Simulation summary

1. MgZr4Rh (P4/mmm, #123): DFT-r2SCAN critical temperature for superconductivity with Coulomb parameter μ* = 0.10 1.0 K, critical temperature for superconductivity with Coulomb parameter μ* = 0.16 0.23 K
2. HfZr2Pd4Sb4 (I-42m, #121): r2SCAN+SOC (remark: The undoped crystal's own electrons and holes change the coefficient by 10 μV/K or more up to 10¹⁸ per cm³ at 600 K and up to 10¹⁹ at 900 K, and the second set's often at heavier doping and lower temperature too. Those values hang on the gap, and on giving electrons and holes the same relaxation time. HSE06 gives these bands a gap of 0.77 eV) intrinsic electron or hole concentration at 600 K 1.3e+17 per cm³, intrinsic electron or hole concentration at 900 K 2.8e+18 per cm³
3. Sr2Mn(BO3)2 (C2/m, #12), at T = 600 K: r2SCAN+U median heat-carrier MFP 5.3 nm, median velocity of the phonons responsible for heat conduction 2.9 km/s, τ_median of heat-conducting phonons 1.6 ps
4. alpha-tellurium(IV) oxide (P41212, #92), p-type transport: r2SCAN+SOC Seebeck coefficient S at T = 300 K and doping concentration 1e+18 cm⁻³ 727 μV K⁻¹, Seebeck coefficient S at T = 300 K and doping concentration 1e+19 cm⁻³ 528 μV K⁻¹, Seebeck coefficient S at T = 300 K and doping concentration 1e+20 cm⁻³ 331 μV K⁻¹, Seebeck coefficient S at T = 300 K and doping concentration 1e+21 cm⁻³ 144 μV K⁻¹